Computed values

cubic ZnGa$_2$O$_4$(111)/trigonal BaZnO$_2$(0001) | r2SCAN+rVV10 | work of separation (WoS) 2.65 J m⁻² | shortest nearest-neighbour distance across the interface 1.78 Å | interface dipole barrier -0.12 eV
rock-salt TbAs(100)/hexagonal YCu$_5$(10$\bar{1}$0) | r2SCAN+rVV10 | work of separation (WoS) 1.67 J m⁻² | shortest nearest-neighbour distance across the interface 2.72 Å | CPD 0.57 eV
I4/mmm Ca4P2O(001) on Pnma Ca2Sn(100) | r2SCAN+rVV10 | work of separation (WoS) 1.07 J m⁻² | shortest nearest-neighbour distance across the interface 2.72 Å | interface dipole barrier 0.10 eV
cubic LaMg(110)/cubic ErAuSn(110) | r2SCAN+rVV10 (remark: this method failed a lab check: work of separation) | work of separation (WoS) 2.06 J m⁻²